| crystal | case | method | remark | result |
|---|---|---|---|---|
| densified non-crystalline SiO2 | reaction Si-O + HCl → Si-Cl + H-O of one molecule with one Si-O bond, one bond selected for low ETS, r = 1.65 Å, CN(attacked Si) = 4 O, CN(leaving O) = 2 Si, θ(Si–O–Si) = 116° | PBE0-D3(BJ) on r2SCAN+rVV10 geometries | the glass is a bond-switching model | theoretical gamma-point energy gap of the simulation cell before exposure to the molecule 8.25 eV; theoretical Eg(Γ) of the cell in the reactant complex 7.80 eV; theoretical E_LUMO − E_HOMO at Γ for the TS cell 7.50 eV; theoretical Γ-point electronic gap of the cell in the reaction's final state 7.81 eV |
| sp²-bonded amorphous BN | reaction B-N + HBr → B-Br + H-N of one molecule with one B-N bond, for one representative 1.44 Å B–N bond, attacked B coordinated by 3 N, leaving N by 3 B, at 110° and 119° to the breaking bond | PBE0-D3(BJ) on r2SCAN+rVV10 geometries | the glass is a bond-switching model | theoretical gamma-point energy gap of the simulation cell before exposure to the molecule 4.03 eV; theoretical Eg(Γ) of the cell in the reactant complex 4.08 eV; theoretical Γ-point electronic gap of the cell in the reaction's final state 4.02 eV |
| a-Hf2Si2O5N2 | reaction Si-N + HBr → Si-Br + H-N of one molecule with one Si-N bond, at one 1.75 Å bond picked for a low transition state and as typical, with the attacked Si bonded to 2 O and 2 N, and the leaving N to 3 Si at angles of 110° and 120° to the bond | PBE0-D3(BJ) on r2SCAN+rVV10 geometries | a learned potential made the glass; the attacked bond doesn't fully break; a higher saddle may lie on the way | theoretical E_LUMO − E_HOMO at Γ for the TS cell 4.76 eV |
| a-GeO2 | reaction Ge-O + NH3 → Ge-NH2 + H-O of one molecule with one Ge-O bond, site selected for a low-lying product state, Ge–O distance 1.76 Å, first shell of 4 O for the attacked Ge and 2 Ge for the leaving O, Ge–O–Ge = 142° | r2SCAN+rVV10 | a learned potential made the glass | theoretical gamma-point energy gap of the simulation cell before exposure to the molecule 3.62 eV; theoretical Eg(Γ) of the cell in the reactant complex 3.29 eV; theoretical E_LUMO − E_HOMO at Γ for the TS cell 2.94 eV; theoretical Γ-point electronic gap of the cell in the reaction's final state 3.45 eV |
| a-In2O3 | reaction In-O + CH3OH → In-OCH3 + H-O of one molecule with one In-O bond, reaction at one typical 2.16 Å bond, where the attacked In has 6 O ligands and the departing O binds 4 In at 100°, 110° and 127° to that bond | PBE0-D3(BJ) on r2SCAN+rVV10 geometries | a learned potential made the glass | theoretical gamma-point energy gap of the simulation cell before exposure to the molecule 2.91 eV |
| hydrogenated amorphous silicon carbide (SiC:H) with 42% H (modelled as Si40C44H60) | reaction Si-C + HBr → Si-Br + H-C of one molecule with one Si-C bond, at one 1.88 Å bond picked as typical, with the attacked Si bonded to 3 C and 1 Si, and the leaving C to 2 H and 2 Si at angles of 101°, 113° and 116° to the bond | r2SCAN+rVV10 | the glass is a bond-switching model; a higher saddle may lie on the way | theoretical E_LUMO − E_HOMO at Γ for the TS cell 3.00 eV |
| amorphous MgSiO3 | reaction Si-O + HBr → Si-Br + H-O of one molecule with one Si-O bond, at one 1.64 Å bond picked for a low transition state, with the attacked Si bonded to 4 O, and the leaving O to 1 Si and 2 Mg at angles of 116° and 134° to the bond | PBE0-D3(BJ) on r2SCAN+rVV10 geometries | a learned potential made the glass | theoretical gamma-point energy gap of the simulation cell before exposure to the molecule 6.20 eV; theoretical Eg(Γ) of the cell in the reactant complex 6.26 eV; theoretical Γ-point electronic gap of the cell in the reaction's final state 6.19 eV |
| a-ZrSiO4 | reaction Zr-O + NH3 → Zr-NH2 + H-O of one molecule with one Zr-O bond, one typical site: 2.19 Å bond, attacked Zr with 7 O neighbors, leaving O with 1 Si and 2 Zr neighbors, angles to the bond 102° and 105° | PBE0-D3(BJ) on r2SCAN+rVV10 geometries | a learned potential made the glass | theoretical gamma-point energy gap of the simulation cell before exposure to the molecule 6.17 eV; theoretical Eg(Γ) of the cell in the reactant complex 6.02 eV; theoretical Γ-point electronic gap of the cell in the reaction's final state 5.92 eV |
| amorphous SiBCN (hydrogen content 8 at.%, cell composition Si28B24N54C8H10) | reaction Si-C + CH3OH → Si-OCH3 + H-C of one molecule with one Si-C bond, one bond chosen as representative, 1.9 Å long, coordination 3 N + 1 C at the attacked Si and 2 B + 2 Si at the leaving C, angles to the bond at that C 99°, 107°, 119° | PBE0-D3(BJ) on r2SCAN+rVV10 geometries | the glass is a bond-switching model; this glass's gap and easiest reactions may be those of defects; the highest of 2 saddles | theoretical E_LUMO − E_HOMO at Γ for the TS cell 4.04 eV |
| phosphosilicate glass (P/Si molar ratio 0.125, simulated as Si32P4O74) | reaction P=O + H2 → P(H)-OH of one molecule with one P=O bond, at one representative 1.45 Å bond, attacked P with P–O bond lengths of 1.45, 1.57, 1.57 and 1.58 Å, double-bonded O bound to 1 P | PBE0-D3(BJ) on r2SCAN+rVV10 geometries | the glass is a bond-switching model | theoretical gamma-point energy gap of the simulation cell before exposure to the molecule 7.93 eV; theoretical Eg(Γ) of the cell in the reactant complex 7.99 eV; theoretical E_LUMO − E_HOMO at Γ for the TS cell 6.52 eV; theoretical Γ-point electronic gap of the cell in the reaction's final state 7.75 eV |
| amorphous carbon-doped silicon oxide (SiCOH) with a methyl/Si molar ratio of one third (represented by Si30C10O55H30) | reaction Si-O + H2S → Si-SH + H-O of one molecule with one Si-O bond, one bond selected for low ETS, r = 1.63 Å, CN(attacked Si) = 4 O, CN(leaving O) = 2 Si, θ(Si–O–Si) = 126° | PBE0-D3(BJ) on r2SCAN+rVV10 geometries | the glass is a bond-switching model | theoretical gamma-point energy gap of the simulation cell before exposure to the molecule 8.08 eV; theoretical Eg(Γ) of the cell in the reactant complex 6.43 eV; theoretical E_LUMO − E_HOMO at Γ for the TS cell 7.22 eV; theoretical Γ-point electronic gap of the cell in the reaction's final state 6.77 eV |
| amorphous InGaZnO4 | reaction In-O + HF → In-F + H-O of one molecule with one In-O bond, at one 2.15 Å bond picked as typical, with the attacked In bonded to 5 O, and the leaving O to 1 Ga, 1 Zn and 2 In at angles of 105°, 106° and 120° to the bond | PBE0-D3(BJ) on r2SCAN+rVV10 geometries | a learned potential made the glass | theoretical gamma-point energy gap of the simulation cell before exposure to the molecule 3.24 eV |